Simulation summary

r²SCAN gives an O atom (bonded to 3 In and 1 Ga; 3.27 Å from the defect) at interstitial H (charge +1; as a hydroxyl; nearest metals Ga at 2.4 Å, Zn at 2.5 Å, In at 2.6 Å, In at 3.1 Å and Zn at 3.1 Å) in amorphous InGaZnO4 cooled from the melt at 3 K/ps (remark: not checked against measurements; a learned potential made the glass; without the cell's charged background, about 0.2 eV higher per unit of positive charge; with the core hole its sign may differ) an O 1s XPS binding energy shift (initial-state approximation) referenced to the mean of all O sites in the defect-free film of 0.25 eV and a ΔE_B(O 1s, initial state) with respect to the same site in the defect-free cell of 0.45 eV.
r2SCAN+rVV10 predicts that the reaction Ge-Se + HCl → Ge-Cl + H-Se of one molecule with one Ge-Se bond in amorphous GeSe2 network (in the final state of the reaction at Ge in 4-fold Se coordination, cleaving a typical 2.36 Å bond to Se that linked 2 Ge at an angle of 102°) (remark: a learned potential made the glass) has a QTAIM charge of the attacked Ge center of 1.18 e, a Bader charge of the leaving selenium of -0.17 e, a partial charge (Bader) on the molecule's Cl of -0.56 e and a net atomic charge of the transferred H from Bader analysis of -0.02 e.
r²SCAN predicts that a Zn atom (with a share of the trapped electrons; neighbours O at 1.97, 2.05 and 2.07 Å; nearest metal Zn at 2.50 Å; 1.58 Å from the defect) at an O vacancy with one H 2.9 Å away (charge -1; as H on metal; the missing O was bonded to 4 Zn; the metals nearest to the vacant site are Zn at 1.1 Å, Zn at 1.6 Å, Zn at 2.2 Å, Zn at 3.2 Å and Zn at 3.3 Å) in amorphous In-Ga-Zn oxide (In:Ga:Zn = 1:1:4) (remark: a learned potential made the glass; metals trap two of the electrons, and in HSE06 such forms are almost never as stable as charge +1; includes a lasting rearrangement of the glass) has a sphere-projected s population difference for the same atom (defective minus defect-free) of 0.04.
HSE gives the H_i–Va_Al complex in theta-aluminium oxide (charge 0, spin 1, on the Al site with 4 O at a mean 1.77 Å, about C1 symmetry, nucleus: O with 2 Al at 1.90 Å, with the most spin) a ¹⁷O hyperfine coupling (A_xx + A_yy + A_zz)/3 of -23.3 MHz, a uniaxial hyperfine constant b of the oxygen-17 nucleus (A∥ = a + 2b) of -66.7 MHz, a nuclear quadrupole coupling constant of ¹⁷O of -15.6 MHz, a η of 0.23, an atomic spin population (Voronoi partitioning) of 0.907 electrons and a spin-up minus spin-down s occupation in the atom's PAW sphere of 0.013 electrons.
GGA-PBEsol gives 2-atom Zn cluster on the Rh(111) surface (energetically best arrangement flat on the substrate) a shortest Zn-Zn bond length in the cluster of 2.72 angstrom, a distance to the nearest surface Rh atom of 2.49 angstrom, a total Bader charge of the cluster of 0.58 e, a net spin magnetisation of the cluster by Hirshfeld partitioning of 0.0 μ_B and an E_adh (vs. isolated cluster at its as-adsorbed geometry, positive if bound) of 3.96 eV.
HSE06 ΔSCF on r2SCAN+rVV10 geometries predicts that a Si atom (in C4H13N2Si; bonded to H and 2 N, and to O of the surface) of the adsorbed product of the step SiH(NMe2)3 → SiH(NMe2)2* + NMe2* on bare monoclinic HfO2(-111) (coverage 0.76 per nm²) (remark: not checked against measurements; the product may have lower forms) has a shift in Si 2p3/2 binding energy relative to Si bonded to H and 3 N in SiH(NMe2)3 gas of 1.40 eV.
r²SCAN gives an O atom (bonded to 1 In and 2 Ga; 2.77 Å from the defect) at interstitial H (charge -1; as a hydroxyl; nearest metals Ga at 2.5 Å, In at 2.6 Å, In at 2.7 Å, Ga at 2.8 Å and In at 3.5 Å) in amorphous indium-gallium oxide (2:1 In:Ga) (remark: such values missed their lab check; a learned potential made the glass; it may ionize in a larger cell; metals trap two of the electrons, and in HSE06 such forms are almost never as stable as charge +1; the sign means little, as η is near 1) a ¹⁷O QCC (C_Q) of 3.41 MHz and a quadrupole asymmetry parameter η of 0.95.
dielectric-dependent range-separated hybrid r2SCAN predicts that Au_ad on free-standing ML 2H-WSe2 at 2% tensile biaxial strain has a q at E_F = E_VBM + E_g/2 of 0.00 e, a maximum stable defect charge q_max of 1 e and a most negative stable charge state of -1 e.
r2SCAN+rVV10 predicts that the etch step (*O)2Si(OH)2 + HF(g) + MeOH(g) → (*O)2SiF(OH) + CH3OH(g) + H2O(g) (HF replacing OH, with MeOH as the proton's relay) on α-quartz SiO2(0001) with 9.7 geminal silanols per nm² (1.44 nm² cell) (remark: not checked against measurements) has an E_ads of both molecules together before reaction (negative if bound) of -1.21 eV, an overall reaction energy, separated reactants to separated products of -0.02 eV, a reaction energy from the separated reactants to the separated products, at the best site found of -0.12 eV, a ΔE from separated reactants to adsorbed products, prior to desorption of -1.08 eV and an E_des,total (both gaseous products) of 1.06 eV.
r²SCAN gives an extra Ge atom in amorphous SiBCN with 8% H (charge 0, mean over cells' lowest sites) (remark: the glass is a bond-switching model; the guest binds to a flaw of the glass in some cells) an electrons lost by Ge according to Bader charge analysis of 0.87 e and a total magnetic moment of 0.0 μ_B.
LAK ΔSCF on r2SCAN geometries predicts that an O atom (neighbours Zn at 1.93 Å (which has 4 O), Zn at 1.97 Å (4 O), Zn at 2.14 Å (5 O), Zn at 2.24 Å (4 O); 2.74 Å from the defect) at interstitial H (charge -1; as H on metal; nearest metals Zn at 1.6 Å, Zn at 1.7 Å, Zn at 2.3 Å, Zn at 2.5 Å and Ga at 2.9 Å) in amorphous gallium-zinc oxide (1:2 Ga:Zn) (remark: not checked against measurements; a learned potential made the glass; usually not the lowest form at this charge; without the cell's charged background, about 0.2 eV higher per unit of positive charge) has a ΔE_B(O 1s) with respect to the pristine-film O average of -1.04 eV.
HSE gives Sc_Al in luzonite Ga3AlAs4 (P-43m, cubic) (chemically ordered alloy) a sole stable charge state of 0.00 e.
rev-vdW-DF2 gives the dissociation of adsorbed SiH3Cl into adsorbed SiH2Cl and adsorbed H on the Si-terminated (011) surface of IrSi (b < a < c setting) precovered with 7.6 Si per nm² (supercell area of 1.57 nm²) a silicon-hydrogen distance in the activated complex (bond being broken) of 1.64 angstrom, a modulus of the imaginary harmonic frequency of the transition structure on a rigid slab of 168 cm^-1, a q_Bader(ads) at the TS of -0.21 e and a change in forward activation energy on including zero-point energy of -0.06 eV.
rev-vdW-DF2 predicts that Mo(N(CH3)2)3 adsorbed on Mo(321) precovered with 13.2 O per nm² (1.67 nm² cell) (remark: the layer has a lower arrangement that the search missed) has a minimum Mo(ads)-Mo(surf) bond distance of 2.64 angstrom, a shortest N-Mo distance (adsorbate N, surface Mo) of 2.21 angstrom, a longest intra-adsorbate Mo-N bond length of 2.20 angstrom and a longest intra-adsorbate C-N bond length of 1.49 angstrom.
ωB97M-V/SMD//B3LYP-D4 predicts that wet-etch cleavage of the Ge–O bond of Ge(GeH3)3–OGeH3 (Ge native-oxide cluster model) by HF2⁻(aq) (3 additional explicit H₂O, etchant at 1 mol L⁻¹, associative reaction path) (remark: this method missed its lab check) has a complexation free energy at 25 °C (reactant complex minus separated reactants) of 23.0 kJ mol⁻¹, a relative Gibbs energy of the intermediate adduct (25 °C, separated reactants taken as zero) of 34.8 kJ mol⁻¹, a Gibbs energy of the second transition state relative to the separated reactants (Ge-F forms, Ge-O breaks and H transfer, 25 °C) of 57.0 kJ/mol and a ΔG(separated reactants → product complex) at 25 °C of 12.6 kJ mol⁻¹.
ωB97M-V without VV10//ωB97X-D3(BJ) gives gaseous MoCl5(NiPr2) (name: pentachloro(diisopropylamido)molybdenum) (remark: not checked against measurements; spin-contaminated) an isotropic static electronic polarizability of 30.8 Å3.
ωB97X-D3(BJ) gives the vapor-phase conversion of CoCl2 and N2O to CoOCl2 and N2 via oxygen transfer an entropy change from the separated reactants to the quartet transition state at 298 K and 1 bar of -106.7 J/(mol K) and a change in zero-point energy from the separated reactants to the quartet-path transition state of -7.9 kJ mol⁻¹.
r²SCAN gives an In atom (bonded to 6 O; 3.92 Å from the defect) at an O vacancy holding two H (charge 0; as two H on metals; the missing O was bonded to 4 Zn; nearest metals Zn at 1.9 Å, Zn at 1.9 Å, Zn at 1.9 Å, Zn at 2.2 Å and Ga at 3.5 Å) in amorphous In-Ga-Zn oxide (In:Ga:Zn = 5:1:6) (remark: such values missed their lab check, which had only other elements; a learned potential made the glass; the sign means little, as η is near 1) a QCC C_Q for In-115 of 146 MHz and a quadrupole asymmetry parameter η of 0.93.
HSE gives Er_Sc in cubic scandium(III) oxide (Ia-3, cubic) (24d site, coordinated by 6 O at 2.12 Å on average, elemental reservoirs) (remark: a hybrid suits this metal reservoir poorly; the guest's 4f shell is frozen; not checked against measurements) a ΔH_f (E_F = E_VBM + E_g/2) of 0.54 eV, a lowest-formation-energy charge state at midgap of 0.00 e and a defect formation energy at the valence band maximum (q = 0) of 0.54 eV.
r²SCAN gives a Zn atom (neighbours O at 2.03, 2.06, 2.19 and 2.50 Å; H at 1.57 Å; nearest metal Zn at 2.72 Å; 1.57 Å from the defect) at interstitial H (charge -1; as H on metal; nearest metals Zn at 1.6 Å, Ga at 2.9 Å, In at 3.0 Å, Zn at 3.0 Å and In at 3.5 Å) in amorphous indium gallium zinc oxide with an atomic ratio of In:Ga:Zn = 2:1:2 (remark: such values missed their lab check; a learned potential made the glass; usually not the lowest form at this charge) a ⁶⁷Zn C_Q of -34.1 MHz and a quadrupole asymmetry parameter η of 0.69.
harmonic transition-state theory on optB88-vdW//rev-vdW-DF2 predicts that the reaction SiH3CH3* → CH3* + SiH3* on Si-terminated tetragonal MoSi2(112) precovered with 9.7 CO per nm² (1.24 nm² cell) (remark: the same calculation in rev-vdW-DF2 missed its lab check on clean surfaces' barriers; the surface itself rearranges; the layer rearranges into a lower form than its reference; an adsorbed state may be short-lived; the layer has a lower arrangement that the search missed; the barrier may be too high, as the path starts above the reactants' lowest state; counts from the reactant's rearranged layer; the top may be too high, as its layer is in a higher form than the reactant's; may include a further rebuilding of the surface; only an estimate, as no saddle converged) has a log10(k_1/s⁻¹), forward step, T = 200 °C of -14.2, a log10(k_1/s⁻¹), forward step, T = 300 °C of -9.7 and a log10(k_1/s⁻¹), forward step, T = 400 °C of -6.5.
HSE predicts that Ni_Zn in zincite (zinc(II) oxide) (charge 0, spin 1, about Cs symmetry, nucleus: O with 4 Zn at 1.97 to 1.98 Å, 4.97 Å from the atom with the most spin, mean of 2 alike) has a ¹⁷O hyperfine coupling (A_xx + A_yy + A_zz)/3 of -0.58 MHz, a uniaxial hyperfine constant b of the oxygen-17 nucleus (A∥ = a + 2b) of -0.21 MHz, a nuclear quadrupole coupling constant of ¹⁷O of -0.12 MHz, an atomic spin population (Voronoi partitioning) of 0.002 electrons and a N_p↑ − N_p↓ in the atom's PAW sphere of 0.001 electrons.
RPBE//rev-vdW-DF2 gives the reaction Ru(Me-amd)2(CO)2* → Ru(CH3NC(CH3)NCH2)(Me-amd)(CO)2* + H* on Ru(0001) precovered with 4.4 C2H5 per nm² (1.59 nm² cell, Me-amd: N,N'-dimethylacetamidinate) (remark: the layer rearranges into a higher form than its reference, and a lower one may exist; the search may have missed a lower arrangement of the layer; the reactant is unbound in this method, so this means little) a reaction barrier measured from the adsorbed reactant of 0.50 eV.
rev-vdW-DF2 gives an ordered monolayer of the thiol C8H18S (R-SH → RS* + ½ H2, R = octyl) on bare Pd(111) surface (4.36 molecules per square nanometre, with 2 in the computational cell) (remark: this kind of calculation missed its lab check; r2SCAN+rVV10's magnetism here may be an artefact; such changes were mostly too negative) a work function change upon coating of -1.68 eV.
transition-state theory with Eckart tunneling on CCSD(T)//ωB97X-D3(BJ) gives gas-phase ligand exchange between IrCl3 and SiH2Cl2 to form IrHCl2 and SiHCl3 (remark: not checked against measurements; overstated, as the saddle lies below the reactants; strong spin-orbit coupling is left out; its basis overbinds saddles with such heavy atoms, so the barrier is probably too low) a log10(k_∞/cm³ molecule⁻¹ s⁻¹) at 100 °C of -9.6, a log10(k_∞/cm³ molecule⁻¹ s⁻¹) at 200 °C of -9.6, a log10(k_∞/cm³ molecule⁻¹ s⁻¹) at 300 °C of -9.7 and a log10(k_∞/cm³ molecule⁻¹ s⁻¹) at 400 °C of -10.2.
r2SCAN+rVV10 gives 4H-SiC(0001) with a full H monolayer on the surface Si atoms, after 1.0 nm⁻² of the H have been replaced by Cl (0.98 nm² supercell) (remark: on the hexagonally stacked one of this polytype's two terraces; this method missed its lab check on level shifts) a vacuum level offset between the modified and unmodified surfaces (modified minus unmodified), referenced to the bulk-like region of the slab of 0.16 eV.
HSE gives the Si_Hf–Si_Hf complex in HfZrO4 (hafnium zirconate) (Pc, monoclinic) (polar orthorhombic phase, Hf and Zr in alternate (001) planes, charge +1, spin 1/2, about C1 symmetry, nucleus: O with 1 Si at 1.75 Å and 2 Zr at 2.18 to 2.32 Å, 2.21 Å from the atom with the most spin) (remark: a lower, rearranged state exists) a ¹⁷O hyperfine coupling (A_xx + A_yy + A_zz)/3 of -46.5 MHz, a uniaxial hyperfine constant b of the oxygen-17 nucleus (A∥ = a + 2b) of -40.6 MHz, a nuclear quadrupole coupling constant of ¹⁷O of -2.95 MHz, a η of 0.45, an atomic spin population (Voronoi partitioning) of 0.236 electrons and a spin-up minus spin-down s occupation in the atom's PAW sphere of 0.007 electrons.
r2SCAN ΔSCF gives the metal atom (of those within 4 Å) whose 1s level changes most at interstitial H (charge +1) in amorphous indium gallium zinc oxide with an atomic ratio of In:Ga:Zn = 1:1:2 (remark: not checked against measurements; a learned potential made the glass; some sites include a lasting rearrangement of the glass) a 1-sigma scatter of the Ga 2p core-electron binding energy shift (ΔCEBE) across 11 sites where the atom concerned is gallium of 0.20 eV, a 1-sigma scatter of the In 3d core-electron binding energy shift (ΔCEBE) across 6 sites where the atom concerned is indium of 0.25 eV and a 1-sigma scatter of the Zn 2p core-electron binding energy shift (ΔCEBE) across 17 sites where the atom concerned is zinc of 0.28 eV.
PBEsol on HSE06 geometries gives Hg_Ge in tetragonal germanium oxide (charge +1, spin 1/2, about D2h symmetry, nucleus: O with 2 Ge at 1.87 to 1.94 Å and 1 Hg at 2.00 Å, 2.0 Å from the atom with the most spin, mean of 4 alike) a ¹⁷O hyperfine coupling (A_xx + A_yy + A_zz)/3 of -10.7 MHz, a uniaxial hyperfine constant b of the oxygen-17 nucleus (A∥ = a + 2b) of -8.00 MHz, a nuclear quadrupole coupling constant of ¹⁷O of 10.8 MHz and an atomic spin population (Voronoi partitioning) of 0.045 electrons.
LAK on r2SCAN geometries gives a Ga atom (bonded to 5 O; to 4 O without the defect; 2.88 Å from the defect) at interstitial H (charge -1; as a hydroxyl; nearest metals Zn at 2.4 Å, Zn at 2.5 Å, Ga at 2.9 Å, Ga at 3.2 Å and In at 3.3 Å) in amorphous In-Ga-Zn oxide (In:Ga:Zn = 3:1:2) (remark: such values missed their lab check; a learned potential made the glass; it may ionize in a larger cell; metals trap two of the electrons, and in HSE06 such forms are almost never as stable as charge +1; includes a lasting rearrangement of the glass) a ⁷¹Ga QCC (C_Q) of 5.1 MHz.
transition-state theory on r2SCAN+rVV10 gives a single Bi adatom at an A step (with a square microfacet) of Os(0001) (remark: this method missed its lab check on barriers) a hop-over (roll-over) step-descent rate per path at 25 °C of 2.2e+09 s⁻¹, a hop-over (roll-over) step-descent rate per path at 100 °C of 7.7e+09 s⁻¹ and a hop-over (roll-over) step-descent rate per path at 250 °C of 3.2e+10 s⁻¹.
r2SCAN with HSE06 band edges predicts that Sc on In's site in InAl3P4 (P-43m) (an ordered alloy) has a sole stable charge state of 0.00 e.